1. Ti12NiZn3 (P4/mmm, #123): r²SCAN states at the Fermi level 0.98 per eV per atom
2. TaCrPt14 (P4/mmm, #123): r²SCAN states at the Fermi level 0.97 per eV per atom